DFT results

Crystal	Space group	Case	Method	Remark	Result
Ba2Nb2O7	Cmc21	interstitial O, in the growth that favours it most	r2SCAN with HSE06 band edges	further charges may be stable	charge-state +3 formation energy (EF at the VB maximum) -1.79 eV; charge-state +2 formation energy (EF at the VB maximum) -0.44 eV; charge-state +1 formation energy (EF at the VB maximum) 0.88 eV; charge-state 0 formation energy (EF at the VB maximum) 2.43 eV; charge-state -1 formation energy (EF at the VB maximum) 4.49 eV; charge-state -2 formation energy (EF at the VB maximum) 6.51 eV
Mg2Ti3O8 (magnesium titanium oxide)	P6_3mc, No. 186	F_O, Wyckoff position 6c at (0.16, 0.84, 0.27), growth conditions giving the defect its lowest formation energy	r2SCAN with HSE06 band edges	further charges may be stable	charge-state +1 formation energy (EF at the VB maximum) -3.56 eV; charge-state 0 formation energy (EF at the VB maximum) 0.00 eV
barium hexafluorogermanate (BaGeF6)	R-3m, No. 166	V_F, defect formation energy minimized over growth conditions	r2SCAN with HSE06 band edges	-	charge-state +1 formation energy (EF at the VB maximum) -3.71 eV; charge-state 0 formation energy (EF at the VB maximum) 1.66 eV; charge-state -1 formation energy (EF at the VB maximum) 7.35 eV
Cu2SiTe3	Cc, No. 9	Al_Si, defect formation energy minimized over growth conditions	r2SCAN+rVV10 with HSE06 band edges	-	charge-state 0 formation energy (EF at the VB maximum) 0.21 eV; charge-state -1 formation energy (EF at the VB maximum) 0.23 eV
Cu2Ga2TeS3	C2, No. 5	N_Te, defect formation energy minimized over growth conditions	r2SCAN with HSE06 band edges	-	charge-state 0 formation energy (EF at the VB maximum) 2.58 eV; charge-state -1 formation energy (EF at the VB maximum) 2.64 eV
La2Pd2O5 (lanthanum palladium oxide)	P4_2/m, No. 84	H_i, defect formation energy minimized over growth conditions	r2SCAN with HSE06 band edges	-	charge-state +1 formation energy (EF at the VB maximum) -0.07 eV; charge-state 0 formation energy (EF at the VB maximum) 2.46 eV; charge-state -1 formation energy (EF at the VB maximum) 4.55 eV
sodium metaphosphate (NaPO3)	P-1, No. 2	Cl_O, Wyckoff position 2i (0.13, 0.73, 0.51), at the chemical potential limit that most favours the defect	r2SCAN with HSE06 band edges	-	charge-state +1 formation energy (EF at the VB maximum) -1.90 eV; charge-state 0 formation energy (EF at the VB maximum) 2.62 eV; charge-state -1 formation energy (EF at the VB maximum) 6.90 eV
ScSb3Te6	R-3m, No. 166	Te_Sb, defect formation energy minimized over growth conditions	r2SCAN+rVV10 with HSE06 band edges	-	charge-state +1 formation energy (EF at the VB maximum) 0.13 eV; charge-state 0 formation energy (EF at the VB maximum) 0.97 eV; charge-state -1 formation energy (EF at the VB maximum) 1.27 eV
ordered AlSb0.25As0.75	P-43m, No. 215	As_Sb, defect formation energy minimized over growth conditions	r2SCAN+rVV10 with HSE06 band edges	Its formation energy is below zero at every Fermi level, so either the crystal takes up this defect in bulk, or a competing phase that would limit it isn't listed	charge-state 0 formation energy (EF at the VB maximum) -0.25 eV
Cu2MgSiS4	I-42m, No. 121	Mg_Si, defect formation energy minimized over growth conditions	r2SCAN with HSE06 band edges	further charges may be stable	charge-state -2 formation energy (EF at the VB maximum) 4.21 eV
Sb3O4F	P21/c	F vacancy, in the growth that favours it most	r2SCAN with HSE06 band edges	-	charge-state +1 formation energy (EF at the VB maximum) -1.28 eV; charge-state 0 formation energy (EF at the VB maximum) 1.37 eV; charge-state -1 formation energy (EF at the VB maximum) 4.07 eV
β-C2S	P2_1/c, No. 14	F_O, 4e (0.28, 0.51, 0.06), under optimal growth conditions for forming this defect	r2SCAN with HSE06 band edges	-	charge-state +1 formation energy (EF at the VB maximum) -2.91 eV; charge-state 0 formation energy (EF at the VB maximum) 2.65 eV; charge-state -1 formation energy (EF at the VB maximum) 7.63 eV
BaMg2P2 (barium magnesium phosphide)	P-3m1, No. 164	P_i, defect formation energy minimized over growth conditions	r2SCAN+rVV10 with HSE06 band edges	further charges may be stable	charge-state -3 formation energy (EF at the VB maximum) 8.12 eV
ordered Mg0.75Zn0.25O	P-43m, No. 215	Mg_Zn, defect formation energy minimized over growth conditions	r2SCAN with HSE06 band edges	-	charge-state 0 formation energy (EF at the VB maximum) 0.26 eV
zinc-blende magnesium selenide	F-43m, No. 216	Br_Se, defect formation energy minimized over growth conditions	r2SCAN+rVV10 with HSE06 band edges	-	charge-state +1 formation energy (EF at the VB maximum) -2.11 eV; charge-state 0 formation energy (EF at the VB maximum) 1.49 eV
brookite (titania)	-	V_Ti, defect formation energy minimized over growth conditions	r2SCAN with HSE06 band edges	-	charge-state +4 formation energy (EF at the VB maximum) 2.07 eV; charge-state +3 formation energy (EF at the VB maximum) 2.82 eV; charge-state +1 formation energy (EF at the VB maximum) 4.70 eV; charge-state 0 formation energy (EF at the VB maximum) 6.16 eV; charge-state -1 formation energy (EF at the VB maximum) 7.45 eV; charge-state -4 formation energy (EF at the VB maximum) 11.60 eV
La2AuScTe5 (lanthanum gold scandium telluride)	Cmc2_1, No. 36	V_Te, 4a position (0, 0.04, 0.62), optimal growth conditions for forming this defect	r2SCAN+rVV10 with HSE06 band edges	-	charge-state +2 formation energy (EF at the VB maximum) 1.74 eV; charge-state +1 formation energy (EF at the VB maximum) 1.38 eV; charge-state 0 formation energy (EF at the VB maximum) 0.97 eV; charge-state -1 formation energy (EF at the VB maximum) 1.76 eV
AgHg2GaS4 (silver mercury gallium sulfide)	I-42m, No. 121	V_S, defect formation energy minimized over growth conditions	r2SCAN with HSE06 band edges	further charges may be stable	charge-state +2 formation energy (EF at the VB maximum) -0.25 eV; charge-state 0 formation energy (EF at the VB maximum) 1.14 eV
Ac3Si2S8I	C2/c	Ac vacancy, site 8f at 0.2 0.38 0.68, in the growth that favours it most	r2SCAN+rVV10 with HSE06 band edges	further charges may be stable	charge-state +1 formation energy (EF at the VB maximum) 2.23 eV; charge-state -1 formation energy (EF at the VB maximum) 4.21 eV; charge-state -2 formation energy (EF at the VB maximum) 5.49 eV; charge-state -3 formation energy (EF at the VB maximum) 7.15 eV
MgSiAsP	I212121	P vacancy, in the growth that favours it most	r2SCAN with HSE06 band edges	further charges may be stable	charge-state +3 formation energy (EF at the VB maximum) 1.43 eV; charge-state +2 formation energy (EF at the VB maximum) 1.70 eV; charge-state +1 formation energy (EF at the VB maximum) 1.92 eV; charge-state 0 formation energy (EF at the VB maximum) 2.77 eV; charge-state -1 formation energy (EF at the VB maximum) 3.88 eV
orthorhombic perovskite yttrium scandate	-	Y_Sc, defect formation energy minimized over growth conditions	r2SCAN with HSE06 band edges	further charges may be stable	charge-state 0 formation energy (EF at the VB maximum) 0.78 eV
Ca2Al2O5	Ima2	Ca on Al's site, site 4a at 0 0 0.49, in the growth that favours it most	r2SCAN with HSE06 band edges	further charges may be stable	charge-state 0 formation energy (EF at the VB maximum) 2.58 eV; charge-state -1 formation energy (EF at the VB maximum) 3.74 eV
cuspidine-type Pr4Ga2O9	-	Mg_Pr, 4e (0.17, 0.62, 0.57), under optimal growth conditions for forming this defect	r2SCAN with HSE06 band edges	-	charge-state +2 formation energy (EF at the VB maximum) 0.19 eV; charge-state +1 formation energy (EF at the VB maximum) 1.22 eV; charge-state 0 formation energy (EF at the VB maximum) 2.76 eV; charge-state -1 formation energy (EF at the VB maximum) 3.97 eV
Cu2HfTe3 (copper hafnium telluride)	C2/m, No. 12	Gd_Cu, Wyckoff position 4i (0.29, 0, 0.58), at the chemical potential limit that most favours the defect	r2SCAN with HSE06 band edges	-	charge-state +1 formation energy (EF at the VB maximum) 1.65 eV; charge-state 0 formation energy (EF at the VB maximum) 2.14 eV